crystal  symmetry  system  method  third-order anharmonic force in classically sampled thermal configurations as a percent of the harmonic force  percentage contribution of four-phonon processes to the scattering of heat-carrying phonons  percent of lattice heat conduction due to interband phonon tunneling
CrWF6  R-3  at 300 K  r2SCAN+U  18  10  3
breathing pyrochlore Cr4InCuSe8  -  at a temperature of 600 K  r2SCAN  24  13  7
chalcopyrite cadmium silicon arsenide  -  at a temperature of 600 K  r2SCAN  25  24  4
columbite calcium metaniobate  -  at a temperature of 600 K  r2SCAN  21  13  34
GaCuF6  R-3  at a temperature of 300 K  r2SCAN  19  6  3
HgAgF4  I4/mcm  at a temperature of 300 K  r2SCAN  25  16  20
BaMn2O9P2  C2  at a temperature of 300 K  r2SCAN+U  13  13  10
SnHgCu2S4  I-42m  at a temperature of 300 K  r2SCAN  24  36  7